Computed values

an orthorhombic (Pca2_1) Hf0.5Zr0.5O2(111) ferroelectric capacitor with Ru(0001) electrodes at zero bias (6 cation planes thick, ordered alloy, hcp Ru strained to fit the film, abrupt single-domain model, polarization counted from cubic fluorite, polarized from bottom to top, with one added O atom just under cation plane 6 from the bottom (by its place in the cubic fluorite), one per 45 Å², neutral cell) was studied in r²SCAN+rVV10 (remark: not checked against measurements; the added atom left the layer that it was put in), where its relaxed separation between the added O and the closest Ru equals 1.97 angstrom, its distance from the added O to the nearest O (after relaxation) equals 2.42 Å and its relaxed separation between the added O and the closest Hf equals 1.99 angstrom.